Simulation summary

| Compound | Space group | System | Functional | Remark | Result |
|---|---|---|---|---|---|
| silicon carbide (SiC) | No. 216 | boron interstitial at the C-core Lomer edge dislocation, Burgers vector 1/2⟨110⟩, line along ⟨110⟩, glide plane (001), core structure: 5/7 ring, one defect per 12.3 Å of line | r²SCAN | this method missed its lab check in Si; the crystal between the cell's cores is strongly sheared | E$_{b}$ to the dislocation (E$_{b}$ > 0 attractive), E$_{F}$ at midgap, q$_{core}$ = +1, q$_{bulk}$ = +3 3.46 eV; binding energy to the dislocation in charge state +1 (positive = attractive) 3.83 eV |
| silicon (Si) | No. 227 | V substituting for Si at the 90° Shockley partial, Burgers vector 1/6⟨112⟩, line along ⟨110⟩, glide plane (111), core structure: glide set, with the single-period reconstruction, one defect per 15.4 Å of line | HSE06 on r2SCAN geometries | the same calculation in r2SCAN missed its lab check; the clean core has a lower form, which was corrected for | E$_{b}$ to the dislocation (E$_{b}$ > 0 attractive), E$_{F}$ at midgap, q$_{core}$ = 0, q$_{bulk}$ = -1 1.14 eV; binding energy to the dislocation in charge state 0 (positive = attractive) 1.49 eV; binding energy to the dislocation in charge state -1 (positive = attractive) 1.13 eV |